Calculated properties

Calculations on LaSbAl2O6 (R32) with DFT (PBEsol) yield a theoretical smallest valence-to-conduction band gap at the same k-point of 1.854 eV. Experiment gives PbTe (Fm-3m) a band gap of 0.32 eV (direct). Calculations on rock-salt PbTe with HSE06 hybrid DFT yield a theoretical E_g of 1.09 eV. Calculations on Ba2TiSnO6 (P4/mmm) (+2% uniaxial strain along [001], other dimensions held) with rigid-ion Morse (force field) yield an E(ε) − E(0) of 3.821 meV atom⁻¹ and a uniaxial stress (+ tensile, − compressive) of 4.425 GPa. With r2SCAN meta-GGA, we obtain for Ta4VN5 (P-6m2) (+1.6% biaxial strain in the (0001) plane, other dimensions held) a D(E) averaged from about 0.2 eV below to about 0.2 eV above E_F of 0.055 states/eV per atom, an E(ε) − E(0) of 13.72 meV atom⁻¹ and an avg. in-plane stress (+ = tension) of 12.87 GPa.